TaNb5As3P3 [Imm2], V_Nb (q = 0) (site 2 of 5), 48-atom cell by HSE06 → density of states within about 0.4 eV of the Fermi energy 0.259 states/eV per atom
CaGaAlS4 [C2/c], Zn_Ga, 1 in 6 by r2SCAN+rVV10 → total spin magnetic moment of the cell 1 Bohr magnetons, max. atomic spin moment m_s 0.152 Bohr magnetons
HfNbPt2Ge2 [Pmn21] by r2SCAN → density of states within about 0.4 eV of the Fermi energy 0.449 states/eV per atom, mixing energy relative to HfPtGe and NbPtGe in the Pnma structure 3.198 meV/atom
NaLaTi2O6 [Pmn21], V_O (q = 0) (site 2 of 4), 40-atom cell by r2SCAN (remark: doubtful: the moment doesn't fit the electron count, so bands are partly filled on this k-mesh) → total spin magnetic moment of the cell 1.602 Bohr magnetons, max. atomic spin moment m_s 0.109 Bohr magnetons